Calculated properties

* Sn2LaTaO6 (C2/m): revPBE electron band mass 0.42 m₀
* MgSnZn2O4 (P-42m), ε_[001] = +0.8%, uniaxial: mBJ electron band mass 0.61 m₀
* vanadium(II) fluoride (VF2) (P42/mnm), (001) plane strained biaxially by +1%, remaining dimensions unchanged: DFT (PBE) electron band mass 0.56 m₀
* CdZnSeTe (P3m1), (11-20) plane strained biaxially by +2.25%, remaining dimensions unchanged: DFT (PBE) electron band mass 0.06 m₀
* Sn3N4 (I-43d): DFT (PBE) (remark: doubtful: the gap is so narrow that the bands may be inverted) electron band mass 0.13 m₀
* CuAlTi2O6 (R3), (0001) plane strained biaxially by -2.25%, remaining dimensions unchanged: DFT (r2SCAN) (remark: doubtful) electron band mass 2.90 m₀
* GeSiN2O (Cm), -3% uniaxial strain along [010]: DFT (PBE) electron band mass 0.44 m₀
* hexagonal boron nitride: DFT (LDA) electron band mass 0.51 m₀